DFT results

PBEsol gives a (100)-oriented surface of AlAs$_2$Ga$_2$P [#119] (film thickness 7.9 Å) a surface energy of 0.77 J/m².
EAM (force field) predicts that a (110)-oriented surface of Fe$_2$NiPt [#47] (film thickness 4.2 Å) has a surface energy of 2.13 J/m².
PBEsol gives a (010)-oriented surface of C$_2$Ge$_3$Si$_5$ [#8] (film thickness 5.3 Å) (remark: doubtful: the cell's symmetry or starting geometry may have kept it from a lower structure) a surface energy of 1.08 J/m².
vdW-DF-cx gives a (010)-oriented surface of Na$_2$SeO$_4$ (disodium selenate) [#70] (film thickness 12.9 Å) (remark: doubtful: it includes the strain energy of another functional's geometry) a surface energy of 0.58 J/m².
PBE+D3(BJ) predicts that a (0001)-oriented surface of hexagonal trisodium antimonide [#194] (film thickness 4.8 Å) (remark: doubtful: it includes the strain energy of another functional's geometry) has a surface energy of 0.42 J/m².
revPBE gives a (110)-oriented surface of cadmium germanium diphosphide chalcopyrite (film thickness 6.1 Å) (remark: doubtful: it includes the strain energy of another functional's geometry) a surface energy of 0.54 J/m².
PBE predicts that a (110)-oriented surface of CNTi$_2$ [#123] (film thickness 6.4 Å) has a surface energy of 1.38 J/m².
r²SCAN gives a (001)-oriented surface of B$_2$Ru$_2$Th [#70] (film thickness 5.0 Å) a surface energy of 2.22 J/m².